formula  symmetry  case  method  remark  solution energy E_sol (elemental solute reference) [eV]
CsCl-type rhodium aluminide  -  dilute solid solution of copper  DFT (r2SCAN)  it replaces Al; with a chemical potential of -2.33 eV for the replaced atom  -0.92
MnAl12  Im-3  dilute Fe solute  DFT (r2SCAN)  it replaces Mn; with a chemical potential of -0.93 eV for the replaced atom  -0.76
alpha-copper indium diselenide  -  dilute solid solution of aluminum  DFT (r2SCAN)  it replaces In; with a chemical potential of -1.78 eV for the replaced atom  -2.46
CaPdSi  P21/c  dilute P solute  DFT (r2SCAN)  it replaces Si; with a chemical potential of -0.62 eV for the replaced atom  -1.27
FeB-type titanium monosilicide  Pnma  dilute solid solution of antimony  DFT (r2SCAN)  it replaces Si; with a chemical potential of -0.59 eV for the replaced atom  1.36
dihafnium silicide (Hf2Si)  I4/mcm  dilute solid solution of arsenic  DFT (r2SCAN)  it replaces Si; with a chemical potential of -2.37 eV for the replaced atom  -2.83
Y8Si11  Imm2  dilute B-for-Si substitution (B_Si)  DFT (r2SCAN)  with a chemical potential of -0.2 eV for the replaced atom  0.16
BiTi8O7  Cmmm  dilute solid solution of copper  DFT (r2SCAN)  it replaces Bi; with a chemical potential of -0.05 eV for the replaced atom  -0.80
Nb3B4  Immm  dilute solid solution of manganese  DFT (r2SCAN)  it replaces Nb; with a chemical potential of -1.2 eV for the replaced atom  0.15
L12 Ni3Ge  Pm-3m  dilute B solute on Ge's site  DFT (r2SCAN)  with a chemical potential of -0.98 eV for the replaced atom  0.88
La2Zn6Ge3  P-62m  dilute Ir solute  DFT (r2SCAN)  it replaces Zn; with a chemical potential of -0.16 eV for the replaced atom  -0.63
Sb8Te9  R-3m  dilute solid solution of manganese  r2SCAN+rVV10  it replaces Sb; with a chemical potential of -0.02 eV for the replaced atom  -0.96
4H-barium ruthenate  -  dilute solid solution of aluminum  DFT (r2SCAN)  it replaces Ru; with a chemical potential of -1.73 eV for the replaced atom  -6.82
Ni3In  P63/mmc  dilute Mn solute  DFT (r2SCAN)  it replaces Ni; with a chemical potential of 0.0 eV for the replaced atom  -0.33
tetragonal tungsten disilicide  -  dilute solid solution of platinum  DFT (r2SCAN)  it replaces W; with a chemical potential of -0.94 eV for the replaced atom  1.17
hafnium digermanide (HfGe2)  Cmcm  dilute solid solution of phosphorus  DFT (r2SCAN)  it replaces Ge; with a chemical potential of -0.06 eV for the replaced atom  -0.17